Calculations on a Ga atom (bonded to 4 O; to 6 O without the defect; 2.35 Å from the defect) at an O vacancy holding one H (charge +1; as H on metal; the missing O was bonded to 3 In and 1 Ga; nearest metals In at 1.9 Å, In at 2.1 Å, Ga at 2.4 Å, In at 2.4 Å and Ga at 3.3 Å) in amorphous InGaZnO4 with LAK on r2SCAN geometries (remark: such values missed their lab check; a learned potential made the glass; includes a lasting rearrangement of the glass) yield a C_Q(⁷¹Ga) of -16.0 MHz. With r2SCAN+rVV10, we obtain for the etch step (*Ge)2SiF2 + F(g) → (*Ge)SiF3 + *Ge• (F• breaking the Si-Ge back bond, from the Si side; once the site has reacted with 1 F2; Ge in place of three of the site's Si neighbours) on Si(100)-(2×1), with one F on each dimer atom (1.18 nm² cell) (remark: the path was followed in a higher electronic state) a length of the newly formed Si-F bond in the product of 1.58 Å. With transition-state theory on optB88-vdW//r2SCAN+rVV10, we obtain for bis(ethylbenzene)molybdenum adsorbed on a full inhibitor layer of (dimethylamino)trimethylsilane (bound by SiMe3(NMe2) → SiC5H14N* + ½ H2; 2.0 per nm²), less one molecule per cell, on clean Mo(110) surface (1.54 nm² cell) (remark: not checked against measurements; a structure isn't fully relaxed; with estimated vibrations) a molecular desorption activation energy from the local Arrhenius slope at 250 °C of 3.10 eV, a log10 k_des (k_des in s⁻¹) for desorption of the intact molecule at 150 °C of -17.9, a log10 k_des (k_des in s⁻¹) for desorption of the intact molecule at 250 °C of -10.8 and a log10 k_des (k_des in s⁻¹) for desorption of the intact molecule at 350 °C of -6.1. With DFT (r2SCAN), we obtain for the Sn_Si defect in GeSi3 in P-4m2 (an ordered alloy, on the 2g site with 2 Si + 2 Ge neighbours at a mean 2.38 Å) (remark: may be far off, from a poor partition) a Bader charge of the Sn atom in charge state 0 of 0.26 e. Calculations on a 2-atom Ag cluster on Ru(0001), with a full layer of H in fcc hollows (lowest heaped or upright form) with r2SCAN+rVV10 yield a closest Ag···Ag contact within the cluster of 2.57 Å, a nearest-neighbor distance to a surface H atom of 2.14 Å, a net Bader charge of the cluster of 0.09 e, a cluster net spin magnetic moment from Hirshfeld analysis of 0.0 μB and an adhesion energy relative to the free cluster frozen in its supported geometry (positive = bound) of 1.45 eV. With r2SCAN+rVV10, we obtain for the etch step (*O)2SiF2 + HF(g) → (*O)SiF3 + *OH (HF breaking the Si-O back bond; once the site has reacted with 1 HF) on a-SiO2 with a free-OH surface coverage of 1.4 groups/nm² (at the Si that starts bonded to F at 1.58, F at 1.58, O at 1.59 and O at 1.60 Å, whose 1.60 Å bond breaks, 1.45 nm² cell) (remark: one patch of a glass that a learned potential made; one site of one small amorphous model; the surface is metastable, as it has a lower form) a change in the slab's outward dipole per simulation cell from the unreacted surface to the products before desorption of 0.10 e Å. With DFT (r2SCAN), we obtain for the O_i defect in bixbyite In2O3 (charge +2, C1 symmetry, local vibrational mode: the 2nd highest of 2, an asymmetric O-O-O stretch) (remark: its lab check passed, but had no case like this) an isotopic shift in harmonic frequency when the defect's ¹⁶O is replaced by ¹⁸O of -24.3 cm⁻¹. Calculations on a Ga atom (bonded to 5 O; 3.45 Å from the defect) at interstitial H (charge -1; as H on metal; nearest metals Ga at 1.7 Å, In at 2.0 Å, Ga at 2.7 Å, In at 3.3 Å and In at 3.3 Å) in amorphous ternary oxide containing indium and gallium in a mole ratio of 1 to 1 with DFT (r2SCAN) (remark: such values missed their lab check; a learned potential made the glass; usually not the lowest form at this charge) yield a C_Q(⁷¹Ga) of -18.2 MHz and an asymmetry parameter of the nuclear quadrupole interaction of 0.58.